Computed values

With PET-MAD-S 1.6 (machine-learned potential), we obtain for TlInS (C2/m) a G_VRH of 9.74 GPa, an isotropic Young's modulus in the Voigt–Reuss–Hill (VRH) scheme of 25.96 GPa, a Poisson's ratio νH in the Hill approximation of 0.333, a polycrystalline longitudinal elastic wave velocity vl of 2.373 km s⁻¹, a transverse acoustic velocity vT in polycrystalline form of 1.187 km s⁻¹ and a ΘD (elastic) of 130.3 K.